Calculated properties

Formula  Space group  Case  Functional  Remark  Result
(001) orthorhombic BaNiGe surface  Cmce  film thickness 15.4 Å  GGA-PBEsol  -  near-Fermi-level density of states (DOS, window half-width ≈ 0.2 eV) 0.903 states/eV per atom
Pt2NiCu5  R3m  (11-20) surface, 6.6 Å film  r²SCAN  -  near-Fermi-level density of states (DOS, window half-width ≈ 0.2 eV) 0.513 states/eV per atom; maximum atom-resolved spin moment 1.156 μ_B
(100) monoclinic Ag7Cu2 surface  C2/m  film thickness 17.3 Å  LDA  -  near-Fermi-level density of states (DOS, window half-width ≈ 0.2 eV) 0.295 states/eV per atom
Sc2ZrIn  -  (100)-oriented slab, thickness ≈ 13 Å, indexed as {110} in the underlying tetragonal cell, Ti substituted for the outermost Sc  r²SCAN  -  near-Fermi-level density of states (DOS, window half-width ≈ 0.2 eV) 1.255 states/eV per atom
Zr2ZnIn  -  (100)-oriented slab, thickness ≈ 11 Å, indexed as {110} in the underlying tetragonal cell, Ga substituted for the outermost In  HSE03  -  near-Fermi-level density of states (DOS, window half-width ≈ 0.2 eV) 0.832 states/eV per atom
CaAuAgIn  F-43m  (110) surface, 4.9 Å film  SG4  -  near-Fermi-level density of states (DOS, window half-width ≈ 0.2 eV) 0.558 states/eV per atom
(110) tetragonal Fe4RhPd4 surface  I4/mmm  film thickness 11.2 Å  BLYP  -  near-Fermi-level density of states (DOS, window half-width ≈ 0.2 eV) 1.106 states/eV per atom; near-EF spin polarization -65.40 %; maximum atom-resolved spin moment 3.177 μ_B
BaMgAu2Ga  I-4m2  (100) surface, 6.6 Å film  r²SCAN  doubtful  near-Fermi-level density of states (DOS, window half-width ≈ 0.2 eV) 0.442 states/eV per atom
rhombohedral FeCo4Ni2  R3m  -  LDA  -  near-Fermi-level density of states (DOS, window half-width ≈ 0.2 eV) 1.270 states/eV per atom; near-EF spin polarization -43.85 %; maximum atom-resolved spin moment 2.072 μ_B
Sc3Sb2S  P-3m1  (11-20) surface, 5.9 Å film  r²SCAN  -  near-Fermi-level density of states (DOS, window half-width ≈ 0.2 eV) 0.456 states/eV per atom
BaZrIr  P4/nmm  (100) surface, 9.3 Å film  r2SCAN+SOC  -  near-Fermi-level density of states (DOS, window half-width ≈ 0.2 eV) 1.113 states/eV per atom
(101) tetragonal Zr4GaSi surface  P4/mcc  film thickness 6.2 Å  GGA-PBEsol  -  near-Fermi-level density of states (DOS, window half-width ≈ 0.2 eV) 1.054 states/eV per atom
PdZn8  I4/mmm  (110) surface, 11.5 Å film  r2SCAN+SOC  -  near-Fermi-level density of states (DOS, window half-width ≈ 0.2 eV) 0.277 states/eV per atom
(001) monoclinic Pd3AuSn surface  C2/c  film thickness 6.9 Å  vdW-DF-cx  -  near-Fermi-level density of states (DOS, window half-width ≈ 0.2 eV) 0.483 states/eV per atom
(110) cubic Nb2CrMn surface  Fm-3m  film thickness 8.6 Å  LDA  -  near-Fermi-level density of states (DOS, window half-width ≈ 0.2 eV) 1.145 states/eV per atom; near-EF spin polarization -2.11 %; maximum atom-resolved spin moment 1.607 μ_B
(10-10) hexagonal Y2RhGa3 surface  P63/mmc  film thickness 14.2 Å  HSE06  -  near-Fermi-level density of states (DOS, window half-width ≈ 0.2 eV) 0.350 states/eV per atom